First-principles data

HgGeS (space group P21/m), (101) surface by r2SCAN+rVV10 → γ_surf 0.2 J m⁻²
ScGa2RhO6 (space group No. 8), (4 0 -1) surface by r2SCAN meta-GGA → γ_surf 1.6 J m⁻²
Ba4AgHgGeAs (space group P4/mmm), (201) surface by r2SCAN+rVV10 → γ_surf 0.7 J m⁻²
Sn2GeSi (space group I-42d), (116) surface by r2SCAN meta-GGA (remark: may be polar) → γ_surf 0.9 J m⁻²
Si18BC16N (space group No. 6), (0 0 1) surface by r2SCAN meta-GGA → γ_surf 2.7 J m⁻²
Ag2Hg2CdTe4 (space group I-42m), (103) surface by r2SCAN+rVV10 → γ_surf 0.3 J m⁻²
Ta2C (space group No. 166), (0001) surface by r2SCAN+D4 → γ_surf 2.7 J m⁻²
Mo4ReSi3 (space group No. 140), (3 1 0) surface by r2SCAN meta-GGA → γ_surf 2.6 J m⁻²
LiAuGe2Cl6 (space group No. 1), (1 1 -1) surface by r2SCAN meta-GGA → γ_surf 0.1 J m⁻²
WOF6 (space group No. 8), (1 1 -1) surface by r2SCAN+U+rVV10 → γ_surf 0.1 J m⁻²
ZnPt3O4 (space group No. 218), (1 0 0) surface by r2SCAN meta-GGA → γ_surf 0.9 J m⁻²
V2O5 (space group No. 40), (1 0 1) surface by r2SCAN meta-GGA → γ_surf 0.3 J m⁻²
ordered Cs1.5K0.5NaYOF5 (space group No. 15), (1 0 0) surface by r2SCAN+rVV10 → γ_surf 0.5 J m⁻²
KNa2As (space group No. 225), (1 1 1) surface by r2SCAN+rVV10 (remark: may be polar) → γ_surf 0.6 J m⁻²
La5Ge3N (space group P63/mcm), (11-21) surface by r2SCAN meta-GGA → γ_surf 1.0 J m⁻²
ordered MgSe0.75S0.25 (space group No. 160), (10-14) surface by r2SCAN+rVV10 → γ_surf 0.7 J m⁻²